Formula & Case & Method & Remark & Result \\
\hline
cuprite cuprous oxide & sodium–vacancy defect pair (Na$_\text{Cu}$–V$_\text{Cu}$), charge -1, atom: Na with 4 O at 2.25 to 2.26 Å and 4 Cu at 2.82 to 2.83 Å, part of the defect & PBEsol ΔSCF on r²SCAN geometries & such values missed their lab check, which had only other elements & ΔE$_B$(Na 1s) relative to Na_Cu (q = 0) -0.93 eV \\
periclase (magnesium oxide) & fluorine–sodium defect pair (F$_\text{O}$–Na$_\text{Mg}$), charge 0, atom: Na with 5 O at 2.19 to 2.21 Å and 1 F at 2.22 Å, part of the defect & r²SCAN ΔSCF & such values missed their lab check, which had only other elements & ΔE$_B$(Na 1s) relative to Na_Mg (q = -1) 0.86 eV; initial-state contribution to the Na 1s core-level shift relative to substitutional Na on the Mg site in charge state -1 0.81 eV; final-state relaxation contribution to the Na 1s BE shift (reference: Na on the Mg sublattice at charge -1) 0.05 eV \\